Task: estimate the DFT-r2SCAN result for Sc2RhGeSi (C2/m, no. 12).
Answer: average DOS within approximately ±0.4 eV of the Fermi level 0.527 states/eV per atom

Q: What does r2SCAN+rVV10 give for Sr4Cr3O10 (I4/mmm, no. 139) (remark: not the ground state)?
A: The average DOS within approximately ±0.4 eV of the Fermi level is 0.444 states/eV per atom, the spin polarization near the Fermi level is 99.97 % and the largest on-site spin moment is 1.815 μ_B.

Q: What does DFT-PBEsol give for a Mg_Bi center in Pd6ZnBi (P4/mmm, no. 123) (1 in 4)?
A: The average DOS within approximately ±0.4 eV of the Fermi level is 0.740 states/eV per atom.

Q: What does DFT-r2SCAN give for a Na_Sr center in ordered Ba0.5Sr0.125Ca0.375 (P4/mmm, no. 123) (1 in 4)?
A: The average DOS within approximately ±0.4 eV of the Fermi level is 1.500 states/eV per atom.

Q: What does r2SCAN-L give for Hf5NbN6 (R32, no. 155)?
A: The average DOS within approximately ±0.4 eV of the Fermi level is 0.292 states/eV per atom.

Task: estimate the DFT-PBEsol result for Mo substituting for Fe in ScFeAl5 (P4/mmm) (1 in 4).
Answer: average DOS within approximately ±0.4 eV of the Fermi level 0.480 states/eV per atom

Task: estimate the DFT-HSE06 result for MnAu2Al (P63/mmc, no. 194).
Answer: average DOS within approximately ±0.4 eV of the Fermi level 0.201 states/eV per atom, spin polarization near the Fermi level 10.67 % and largest on-site spin moment 4.571 μ_B

Q: What does r2SCAN+rVV10 give for substitutional vanadium on the W site in NbW2MoCo8 (P-4m2, no. 115) (1 in 4)?
A: The average DOS within approximately ±0.4 eV of the Fermi level is 1.055 states/eV per atom, the spin polarization near the Fermi level is -19.69 %, the net spin magnetization integrated over the cell is 31.44 μ_B and the largest on-site spin moment is 1.856 μ_B.

Task: estimate the MS-PBEl result for Y2Pd5Si2 (P4/mmm, no. 123).
Answer: average DOS within approximately ±0.4 eV of the Fermi level 0.342 states/eV per atom

Task: estimate the HISS result for a Pd_Co center in Mn6IrCo (P-6m2, no. 187) (1 in 6) (remark: doubtful: the cell isn't fully relaxed).
Answer: average DOS within approximately ±0.4 eV of the Fermi level 0.471 states/eV per atom

Q: What does DFT-PBEsol give for Sb substituting for Si in WTi2C2Si (P63/mmc) (1 in 8)?
A: The average DOS within approximately ±0.4 eV of the Fermi level is 0.480 states/eV per atom.

Q: What does DFT (LDA) give for a La_Hf center in dihafnium sulfide (Hf2S) (P63/mmc, no. 194) (1 in 16)?
A: The average DOS within approximately ±0.4 eV of the Fermi level is 0.486 states/eV per atom.

Q: What does optB86b-vdW give for a Bi_Ti center in ordered Hf0.5Ti0.5Se1.5Te0.5 (P21/m, no. 11) (1 in 4) (remark: doubtful: the average over energy may be far from the value at the Fermi level itself, and can even change the other way)?
A: The average DOS within approximately ±0.4 eV of the Fermi level is 0.324 states/eV per atom.

Task: estimate the DFT-PBEsol result for a Pd_Ru center in RuCoCu2 (P4/mmm, no. 123) (1 in 9).
Answer: average DOS within approximately ±0.4 eV of the Fermi level 1.144 states/eV per atom, spin polarization near the Fermi level -34.46 % and largest on-site spin moment 1.745 μ_B

Task: estimate the PBEsol+D3(BJ) result for a V_Tl^{0} center in LaHg2Tl (Fm-3m, no. 225) (32-atom cell).
Answer: average DOS within approximately ±0.4 eV of the Fermi level 0.482 states/eV per atom

Q: What does MS2 give for Pd6AgGa2 (Fmmm)?
A: The average DOS within approximately ±0.4 eV of the Fermi level is 0.383 states/eV per atom.

Task: estimate the DFT-PBEsol result for Nb substituting for Zr (next to 1 Al, 12 Ni and 3 Zr) in Zr3Ni8Al (Cm) (1 in 9).
Answer: average DOS within approximately ±0.4 eV of the Fermi level 0.833 states/eV per atom

Task: estimate the DFT-r2SCAN result for a Ga_Ge center (site 1 of 2) in Fe2AlGe (Pm-3m, no. 221) (1 in 8) (remark: doubtful: the cells may be in different spin or electronic states, so their differences needn't come from the stated change).
Answer: average DOS within approximately ±0.4 eV of the Fermi level 0.521 states/eV per atom

Task: estimate the DFT-PBEsol result for a V_Rh^{0} center in RhPt2 (I4/mmm, no. 139) (27-atom cell).
Answer: average DOS within approximately ±0.4 eV of the Fermi level 1.483 states/eV per atom

Task: estimate the r2SCAN+D3(BJ)-ATM+SOC result for an Ir_Sc center in discandium carbide (Sc2C) (P-3m1, no. 164) (1 in 18).
Answer: average DOS within approximately ±0.4 eV of the Fermi level 0.599 states/eV per atom

Q: What does DFT-r2SCAN give for La substituting for Lu in LuPo (Fm-3m) (1 in 16)?
A: The average DOS within approximately ±0.4 eV of the Fermi level is 0.678 states/eV per atom.

Q: What does DFT-r2SCAN give for Zr2NbCo4Ge4 (Imm2, no. 44)?
A: The average DOS within approximately ±0.4 eV of the Fermi level is 0.640 states/eV per atom and the alloy formation enthalpy from the Immm parent compounds Nb3Co4Ge4 and Zr3Co4Ge4 is -11.22 meV atom⁻¹.

Q: What does DFT-r2SCAN give for a Ge_Ga center in SrIn6Ga2 (P4/mmm, no. 123) (1 in 8)?
A: The average DOS within approximately ±0.4 eV of the Fermi level is 0.385 states/eV per atom.

Q: What does WC give for BaMg6Ag4 (P-6m2, no. 187)?
A: The average DOS within approximately ±0.4 eV of the Fermi level is 0.530 states/eV per atom.

Q: What does DFT-r2SCAN give for Ni3PtSi4 (Pm, no. 6)?
A: The average DOS within approximately ±0.4 eV of the Fermi level is 0.269 states/eV per atom, the isotropic shear modulus μ (Hill approximation) is 90.48 GPa, the Young's modulus E in the Hill approximation is 233.1 GPa, the alloy formation enthalpy from the Pnma parent compounds NiSi and PtSi is 4.365 meV atom⁻¹, the Poisson's ratio (Hill) is 0.288 and the polycrystalline longitudinal elastic wave velocity v_l is 6.207 km/s.

Q: What does vdW-DF give for a Hg_Al center in iron monoaluminide (FeAl) (Pm-3m, no. 221) (25% Hg)?
A: The average DOS within approximately ±0.4 eV of the Fermi level is 1.291 states/eV per atom, the spin polarization near the Fermi level is -62.93 %, the net spin magnetization integrated over the cell is 7.859 μ_B and the largest on-site spin moment is 2.030 μ_B.

Q: What does DFT-r2SCAN give for Ag12GaSn3 (P4/mmm)?
A: The average DOS within approximately ±0.4 eV of the Fermi level is 0.292 states/eV per atom.

Task: estimate the HSEsol result for Sn substituting for Ga in IrPdCuGa (F-43m) (1 in 8).
Answer: average DOS within approximately ±0.4 eV of the Fermi level 0.214 states/eV per atom

Task: estimate the DFT-HSE06 result for hexagonal tantalum heminitride (P-31m, no. 162).
Answer: average DOS within approximately ±0.4 eV of the Fermi level 0.279 states/eV per atom

Task: estimate the BEEF-vdW result for ordered Sr1.5Ca1.5V2O7 (Cmmm, no. 65).
Answer: average DOS within approximately ±0.4 eV of the Fermi level 0.320 states/eV per atom

Task: estimate the DFT-PBEsol result for a Ti_V center in VCo3 (Pm-3m, no. 221) (1 in 8).
Answer: average DOS within approximately ±0.4 eV of the Fermi level 1.045 states/eV per atom

Task: estimate the r2SCAN+SOC result for an Au_Ag center in Ca2Ni3AgSb4 (P-4m2, no. 115) (1 in 4).
Answer: average DOS within approximately ±0.4 eV of the Fermi level 0.461 states/eV per atom